Compound; Space group; Method; Density [g cm⁻³]; Density of states at the Fermi level [per eV per atom]
NbRu2Ti; Pm-3m; PBEsol; 9.64; 0.82